Calculated properties

We ran PET-MAD-S 1.6 (machine-learned potential) on the (110) surface of CsTlClI (P4mm) (10.5 Å film) and found that its surface energy is 0.10 J/m².
We ran r²SCAN on the (100) surface of Pd2GeSi (P21) (9.8 Å film) (remark: doubtful: it includes the strain energy of another functional's geometry) and found that its surface energy is 0.64 J/m².
We ran r²SCAN on the (110) surface plane of Al5NiPt2Ru2 (#99) (slab thickness = 8.7 Å) (remark: doubtful: it includes the strain energy of another functional's geometry) and found that its surface energy is 1.72 J/m².
We ran PET-OMAD-S (machine-learned potential) on the (100) surface plane of Cs5ClBr4 (#87) (slab thickness = 16.9 Å) and found that its surface energy is 0.11 J/m².
We ran LDA on the (110) surface plane of chalcopyrite AGS (#122) (slab thickness = 4.0 Å) and found that its surface energy is 0.48 J/m².
When the (110) surface plane of Ti2ZrN3 (#139) (slab thickness = 6.5 Å) is calculated with GGA-PBEsol, the surface energy is 1.41 J/m².
We ran LDA on the (001) surface plane of titanium monoselenide (#62) (slab thickness = 12.3 Å) (remark: doubtful: it includes the strain energy of another functional's geometry) and found that its surface energy is 1.35 J/m².
We ran PET-MAD-S 1.6 (machine-learned potential) on the (001) surface of YInN2 (I41/amd) (7.0 Å film) and found that its surface energy is 1.14 J/m².